DFT results

GeCSi$_{2}$O$_{8}$ (#143); DFT-PBEsol (remark: doubtful: it includes the strain energy of another functional's geometry); energy of mixing from GeSiO4 and CSiO4 in the P321 structure -67.71 meV/atom